Computed values

Task: estimate the GGA-PBEsol result for a neutral Ti antisite on the Zr site (Ti(Zr)) (site 3 of 3) in monoclinic zirconium titanium nitride Zr5Ti3N8 (P2/m, no. 10) (32-atom cell, from the pure elements).
Answer: formation energy E_f 0.26 eV

Q: What does EAM (force field) give for Cu8Al (I4/mmm) (remark: without LO-TO splitting)?
A: The highest-frequency Γ mode without LO–TO splitting is 284 cm-1.

Q: What does HSE give for MgTiN2 (R-3m) (remark: doubtful: it includes the strain energy of another functional's geometry)?
A: The formation energy per atom is -1.46 eV/atom.

Q: What does AM05 give for hexagonal intermetallic AgIn3(11-20) surface (P-6m2, no. 187) (4.8 Å film)?
A: The E_vac − E_F is 3.94 eV.

Task: estimate the SG4 result for rhombohedral tantalum niobium titanium carbide Ta2Nb2TiC5 (R3m, no. 160).
Answer: density of states within about 0.4 eV of the Fermi energy 0.330 states/eV per atom

Q: What does M06-SX give for Cr3Si (Pm-3n)?
A: The density of states within about 0.4 eV of the Fermi energy is 0.415 states/eV per atom.

Task: estimate the GGA-PBEsol result for CdZn2HgSe4 (I-4).
Answer: K_0 58 GPa

Task: estimate the GGA-PBEsol result for Ga-site Al (Al(Ga)) (14-fold site) in tetragonal intermetallic Ti4NbGa3 (I4/mmm, no. 139) (1 in 12).
Answer: density of states within about 0.4 eV of the Fermi energy 0.593 states/eV per atom

Task: estimate the GGA-PBEsol result for tetragonal lutetium chromium oxide LuCrO4(1 1 0) surface (I41/amd, no. 141) (7.4 Å film).
Answer: surface energy σ 0.78 J m-2

Q: What does r2SCAN-L give for orthorhombic intermetallic ZrPt4Hg3Au (Fmm2, no. 42) (remark: doubtful: it includes the strain energy of another functional's geometry)?
A: The energy of mixing ΔE_mix (reference states: ZrPt4Au4 and ZrPt4Hg4, both in space group I4/mmm) is -2.502 meV per atom.

Q: What does vdW-DF2 give for Al-site Pb (Pb(Al)) (next to 4 Pt) in tetragonal intermetallic Pt2CuAl3 (P-4m2, no. 115) (1 in 12) (remark: doubtful: it includes the strain energy of another functional's geometry)?
A: The substitutional energy is 2.50 eV.

Q: What does PET-OMAD-S (machine-learned potential) give for hexagonal intermetallic LaIr(10-10) surface (P63/mmc, no. 194) (7.7 Å film)?
A: The surface energy σ is 0.94 J m-2.

Q: What does r2SCAN+rVV10 give for the neutral Pd self-interstitial (Pd(i)) in trigonal intermetallic La2Pd3NiGa2 (P3m1, no. 156) (32-atom cell) (remark: doubtful: a label or description may not fit the structure that was computed)?
A: The density of states within about 0.4 eV of the Fermi energy is 0.567 states/eV per atom.

Task: estimate the rVV10 result for Zn substituting for Nb in 2H-NbS2 (P63/mmc) (1 in 8) (remark: doubtful: the cells may differ in a second way, such as a distortion that only some of them made, so their differences needn't come from the stated change).
Answer: density of states within about 0.4 eV of the Fermi energy 0.650 states/eV per atom

Task: estimate the r2SCAN+SOC result for orthorhombic intermetallic AuCu5 (Cmmm, no. 65).
Answer: density of states within about 0.2 eV of the Fermi energy 0.287 states/eV per atom

Task: estimate the PET-MAD-S 1.6 (machine-learned potential) result for tetragonal intermetallic Pt2Au(1 0 0) surface (I4/mmm, no. 139) (7.0 Å film).
Answer: surface energy σ 1.71 J m-2